SrMg2Sb2O8 [#148]
functional: r²SCAN
reciprocal of the direction-averaged inverse hole effective mass: 2.639 m₀

Pb3HfMn2O9 [#164]
functional: LDA+U
magnetization M: 0.0 Bohr magnetons per atom

CrTa4ZrB6 [#10]
functional: PBEsol
ΔHf: -0.5 eV/atom

Ce2S2Te [#164]
functional: WC
maximum site-projected spin moment: 0.914 μB